First-principles data

NaAlSe<sub>2</sub> (#140) by r²SCAN+rVV10 => energy of formation -1.21 eV/atom
Ga<sub>24</sub>SnGe<sub>5</sub>O<sub>48</sub> (#10) by r²SCANh => energy of formation -2.04 eV/atom